First-principles data

Within r2SCAN+SOC, the (100) face of MgNb2Ir2 (P4/mbm, No. 127) (11.5 Å thick film) is found to have a surface energy of 2.64 J m-2.

The (010) surface of Ru3NiAl6 (Amm2) (4.3 Å film) was studied in r2SCAN meta-GGA (remark: doubtful), where its DOS near EF (about ±0.2 eV) equals 0.649 states/eV per atom.

Ti substituting for Cr in rock-salt CrN (Fm-3m) (1 in 16) was studied in r2SCAN meta-GGA (remark: not the ground state), where its DOS near EF (about ±0.4 eV) equals 0.512 states/eV per atom, its spin polarisation of the electronic states near the Fermi level equals 69.53 % and its maximum atom-resolved spin moment equals 2.736 μ_B.

NbCu2 (P63/mmc, No. 194) was studied in PET-MAD-S 1.6 (machine-learned potential), where its Hill shear modulus equals 74.13 GPa, its Young's modulus E in the Hill approximation equals 196.5 GPa, its elastic stiffness c11 equals 288.2 GPa, its elastic stiffness c12 equals 143.2 GPa, its elastic stiffness c13 equals 131.5 GPa and its elastic stiffness c33 equals 297.6 GPa.

Within HSE06 hybrid DFT, the (100) face of Mg4NiO5 (C2/m, No. 12) (17.1 Å thick film) is found to have a theoretical VBM–CBM gap of 0.47 eV.

The (001) face of TaVSi (Pnma, No. 62) (15.7 Å thick film) was studied in DFT-LDA, where its DOS near EF (about ±0.2 eV) equals 0.587 states/eV per atom.

Within HSE06 hybrid DFT, a sheet of Sn2S3 is found to have a CBM depth below vacuum of 4.40 eV.

Within r2SCAN+SOC, HfZrAg (P4/mmm) is found to have a DOS near EF (about ±0.2 eV) of 0.419 states/eV per atom.

Within DFT (PBEsol), a neutral Te-on-Zn antisite (site 2 of 5) in Zn5S3Te2 (Cm) (30-atom cell, from the pure elements) is found to have a formation energy of 2.97 eV.

A nickel-on-iridium substitution (Ni_Ir) in IrAg2CuAl4 (P3m1, No. 156) (1 of 4 replaced) was studied in MACE-MPA-0 (machine-learned potential), where its substitution energy equals 0.79 eV.

The (110) face of Ti2WAl (Fm-3m, No. 225) (8.9 Å thick film) was studied in HSE12, where its work function φ equals 4.74 eV.

The (010) face of V3Se4 (C2/m, No. 12) (8.3 Å thick film) was studied in HSEsol (remark: not the ground state; doubtful), where its work function φ equals 4.99 eV.

A neutral P vacancy in Y2InP (R-3m) (28-atom cell, from the pure elements) was studied in DFT (PBEsol), where its formation energy equals 3.83 eV.

Within r2SCAN meta-GGA, the (11-20) surface of Ti2InN (P63/mmc) (4.6 Å film) is found to have a theoretical VBM–CBM gap of 0.00 eV. As measured, bulk Ti2InN (Cr2AlC type, P63/mmc) has a band gap of 0 eV (a metal, no gap).

Within DFT (PBEsol), Al2BP2As (P3m1, No. 156) is found to have a theoretical Eg (direct) of 1.199 eV.

Within MS1, NiPd3Cu2Sn2 (Pmmm, No. 47) is found to have a DOS near EF (about ±0.4 eV) of 0.482 states/eV per atom.

Neutral interstitial indium (In_i) in In7Te (Fm-3m, No. 225) (Te-rich limit, 32-atom supercell) was studied in r2SCAN+SOC (remark: doubtful: it includes the strain energy of another functional's geometry), where its formation energy equals 0.53 eV.

Within r2SCAN+rVV10, Ni substituting for Co (6-fold site) in Hf4Co7Ge6 (Im-3m) (1 in 14) is found to have a substitution energy of 0.06 eV.

A molybdenum-on-manganese substitution (Mo_Mn) in dimanganese boride (Mn2B) (I4/mcm, No. 140) (1 of 16 replaced) was studied in DFT (PBEsol) (remark: doubtful), where its maximum atom-resolved spin moment equals 0.425 μ_B.

Hf4CuGa (P4/mcc, No. 124) was studied in DFT (PBEsol), where its formation energy from the elements equals -0.25 eV atom⁻¹.

Within r2SCAN meta-GGA, the (110) face of full-Heusler Ba2AuSb (14.3 Å thick film) is found to have a valence band maximum below the vacuum level of 3.19 eV.

Ti2AlC MAX phase was studied in mTASK, where its DOS near EF (about ±0.4 eV) equals 0.314 states/eV per atom.

A neutral missing oxygen atom (V_O) (5-fold site) in Sc4O5 (I4/m, No. 87) (36-site supercell) was studied in r2SCAN meta-GGA, where its average outward movement of the atoms coordinating the defect site equals 0.028 Å and its maximum change in position of a host atom equals 0.074 Å.

Within r2SCAN+rVV10, a neutral Rb vacancy in Rb2VF4 (I4/mmm) (28-atom cell) is found to have a theoretical largest Eg near the Fermi energy of 2.183 eV and a theoretical energy of the lowest unoccupied state relative to the highest occupied state of 0.000 eV.

Within r2SCAN meta-GGA, hafnium monosulfide (HfS) (I41md, No. 109) is found to have a theoretical VBM–CBM gap of 0.15 eV.

Within revTPSS, a neutral missing silicon atom (V_Si) (next to 5 Si, 4 Ti and 1 W) in Ti3WSi8 (C222, No. 21) (24-site supercell) is found to have a DOS near EF (about ±0.4 eV) of 0.379 states/eV per atom.

A phosphorus-on-sulfur substitution (P_S) in LiLuS2 (R-3m, No. 166) (1 of 14 replaced) was studied in SevenNet-l3i5 (machine-learned potential), where its substitution energy equals 2.51 eV.

Within r2SCAN meta-GGA, the (001) surface of rock-salt KBr (Fm-3m) (19.7 Å film) is found to have a valence band maximum below the vacuum level of 6.27 eV. When KBr (Fm-3m) is measured, the ionisation energy is 8.37 eV (photoelectric threshold).

Within r2SCAN+rVV10, a zinc-on-selenium substitution (Zn_Se) (site 2 of 2) in gamma-indium monoselenide (R3m, No. 160) (1 of 14 replaced) (remark: doubtful) is found to have a cell spin magnetic moment of 0.250 μ_B and a maximum atom-resolved spin moment of 0.018 μ_B.

Within vdW-DF2, the (0001) face of Fe7Co2 (P-3m1, No. 164) (14.6 Å thick film) is found to have a theoretical VBM–CBM gap of 0.00 eV.

Within DFT (PBEsol), BiFeAl2O6 (R3, No. 146) (remark: not the ground state) is found to have a maximum atom-resolved spin moment of 3.869 μ_B.

Within DFT (PBEsol), a neutral missing bismuth atom (V_Bi) in FeBiO4 (I41md, No. 109) (vs. pure elements, 36 atoms/cell) (remark: doubtful: two programs disagree under PBEsol) is found to have a formation energy of 5.69 eV.